Computed values

chalcopyrite Ga2AsP (I-42d) by r2SCAN → % change in a per 1% change in cell volume 0.34, axial strain ε_c (%) at a volume strain of 1% 0.33
CaP₂Pd₂ (I4/mmm, #139) by r2SCAN → % change in a per 1% change in cell volume 0.39, axial strain ε_c (%) at a volume strain of 1% 0.22
SnTi₂ (P6₃/mmc, #194) by r2SCAN → % change in a per 1% change in cell volume 0.32, axial strain ε_c (%) at a volume strain of 1% 0.36
hexagonal Ga₂S₃ by r2SCAN → % change in a per 1% change in cell volume 0.41, axial strain ε_c (%) at a volume strain of 1% 0.18
B₄Gd₂O₉ (P1̄, #2) by r2SCAN → % change in a per 1% change in cell volume 0.34, relative change in lattice constant b (%) for a volume expansion of 1% 0.39, axial strain ε_c (%) at a volume strain of 1% 0.19
F₅O₂Sb₃ (P2/c, #13) by r²SCAN+rVV10 → % change in a per 1% change in cell volume 0.23, relative change in lattice constant b (%) for a volume expansion of 1% 0.43, axial strain ε_c (%) at a volume strain of 1% 0.39
211 MAX phase AlCNb₂ by r2SCAN → % change in a per 1% change in cell volume 0.33, axial strain ε_c (%) at a volume strain of 1% 0.33
AlB2-type NbB2 (P6/mmm) by r2SCAN → % change in a per 1% change in cell volume 0.29, axial strain ε_c (%) at a volume strain of 1% 0.41
IrSc₆Te₂ (P6̄2m, #189) by r2SCAN → % change in a per 1% change in cell volume 0.30, axial strain ε_c (%) at a volume strain of 1% 0.39
Mg₃O₁₁Ta₆ (P3̄m1, #164) by r2SCAN → % change in a per 1% change in cell volume 0.32, axial strain ε_c (%) at a volume strain of 1% 0.36
O₉P₂Te₂ (Cc, #9) by r2SCAN → % change in a per 1% change in cell volume 0.19, relative change in lattice constant b (%) for a volume expansion of 1% 0.26, axial strain ε_c (%) at a volume strain of 1% 0.50
As₄BeCdSn₂ (I4̄2m, #121) by r²SCAN+rVV10 → % change in a per 1% change in cell volume 0.32, axial strain ε_c (%) at a volume strain of 1% 0.36